First-principles data

When Pd5Cu2Ag5 [No. 12] is calculated with DFT-r2SCAN, the Vzz(Cu) is 0.96 ×10²¹ V/m², the quadrupole asymmetry parameter for copper is 0.54, the abs(CQ) for Cu is 5.09 MHz and the highest Cu NQR frequency is 2.67 MHz.
We ran r²SCAN+rVV10 on C12H8CuN8NiO4 [C2/c] and found that its Vzz(Cu) is -9.63 ×10²¹ V/m², its quadrupole asymmetry parameter for copper is 0.23, its abs(CQ) for Cu is 51.2 MHz, its highest Cu NQR frequency is 25.8 MHz, its Vzz(Ni) is -0.59 ×10²¹ V/m² and its quadrupole asymmetry parameter for nickel is 0.07.
When LaFe2SiB [No. 107] is calculated with DFT-r2SCAN, the Vzz(Si) is -0.40 ×10²¹ V/m², the quadrupole asymmetry parameter for silicon is 0.00, the Vzz(B) is 1.50 ×10²¹ V/m², the quadrupole asymmetry parameter for boron is 0.00, the abs(CQ) for B is 1.47 MHz and the highest B NQR frequency is 0.737 MHz.
When BaAl4As2O12 [No. 87] is calculated with DFT-r2SCAN, the Vzz(Ba) is 16.1 ×10²¹ V/m², the quadrupole asymmetry parameter for barium is 0.00, the abs(CQ) for Ba is 91.9 MHz, the highest Ba NQR frequency is 45.9 MHz, the Vzz(Al) is 0.53 ×10²¹ V/m² and the quadrupole asymmetry parameter for aluminum is 0.90.
We ran DFT-r2SCAN on NdRh2B2C [No. 139] and found that its Vzz(Rh) is 12.7 ×10²¹ V/m², its quadrupole asymmetry parameter for rhodium is 0.00, its Vzz(B) is -1.49 ×10²¹ V/m², its quadrupole asymmetry parameter for boron is 0.00, its abs(CQ) for B is 1.46 MHz and its highest B NQR frequency is 0.731 MHz.
We ran DFT-r2SCAN on Ti3GeCN [No. 164] and found that its Vzz(N) is -0.19 ×10²¹ V/m², its quadrupole asymmetry parameter for nitrogen is 0.00, its abs(CQ) for N is 0.093 MHz and its highest N NQR frequency is 0.070 MHz.
We ran r²SCAN+rVV10 on Cs2Au2SnS4 [Fddd] and found that its Vzz(S) is -13.4 ×10²¹ V/m², its quadrupole asymmetry parameter for sulfur is 0.59, its abs(CQ) for S is 22.5 MHz and its highest S NQR frequency is 11.9 MHz.
When PaI4Cl [No. 87] is calculated with r²SCAN+rVV10, the Vzz(Pa) is 18.8 ×10²¹ V/m², the quadrupole asymmetry parameter for protactinium is 0.00, the Vzz(I) is 11.3 ×10²¹ V/m², the quadrupole asymmetry parameter for iodine is 0.89, the abs(CQ) for I is 189 MHz and the highest I NQR frequency is 50.8 MHz.
When ScPt4Al3 [No. 166] is calculated with DFT-r2SCAN, the Vzz(Sc) is -0.91 ×10²¹ V/m², the quadrupole asymmetry parameter for scandium is 0.00, the abs(CQ) for Sc is 4.85 MHz and the highest Sc NQR frequency is 1.04 MHz.
We ran DFT-r2SCAN on HfNi4Si2 [P42/mnm] and found that its Vzz(Hf) is -5.87 ×10²¹ V/m², its quadrupole asymmetry parameter for hafnium is 0.52, its abs(CQ) for Hf is 479 MHz, its highest Hf NQR frequency is 99.7 MHz, its Vzz(Ni) is 0.78 ×10²¹ V/m² and its quadrupole asymmetry parameter for nickel is 0.04.
We ran r²SCAN+U+rVV10 on KMnVCl6 [No. 149] and found that its Vzz(K) is -1.23 ×10²¹ V/m², its quadrupole asymmetry parameter for potassium is 0.00, its abs(CQ) for K is 1.80 MHz, its highest K NQR frequency is 0.899 MHz, its Vzz(Mn) is 0.80 ×10²¹ V/m² and its quadrupole asymmetry parameter for manganese is 0.00.
We ran DFT-r2SCAN on MoInSn [No. 70] and found that its Vzz(Mo) is -8.55 ×10²¹ V/m², its quadrupole asymmetry parameter for molybdenum is 0.09, its abs(CQ) for Mo is 4.55 MHz, its highest Mo NQR frequency is 1.36 MHz, its Vzz(In) is 28.3 ×10²¹ V/m² and its quadrupole asymmetry parameter for indium is 0.82.
When Ga2AmCl8 [No. 13] is calculated with r²SCAN+rVV10, the Vzz(Ga) is -1.76 ×10²¹ V/m², the quadrupole asymmetry parameter for gallium is 0.44, the abs(CQ) for Ga is 7.29 MHz and the highest Ga NQR frequency is 3.76 MHz.
We ran DFT-r2SCAN on KBeCrS3 [No. 63] and found that its Vzz(K) is 1.53 ×10²¹ V/m², its quadrupole asymmetry parameter for potassium is 0.84, its abs(CQ) for K is 2.24 MHz, its highest K NQR frequency is 1.24 MHz, its Vzz(Be) is -0.24 ×10²¹ V/m² and its quadrupole asymmetry parameter for beryllium is 0.66.
We ran r²SCAN+rVV10 on SrLaCuTe2S [No. 63] and found that its Vzz(Te) is 16.7 ×10²¹ V/m², its quadrupole asymmetry parameter for tellurium is 0.52, its Vzz(S) is 6.93 ×10²¹ V/m², its quadrupole asymmetry parameter for sulfur is 0.65, its abs(CQ) for S is 11.6 MHz and its highest S NQR frequency is 6.21 MHz.
We ran DFT-r2SCAN on La4IrCu [P21/m] and found that its Vzz(Cu) is 5.24 ×10²¹ V/m², its quadrupole asymmetry parameter for copper is 0.53, its abs(CQ) for Cu is 27.9 MHz and its highest Cu NQR frequency is 14.6 MHz.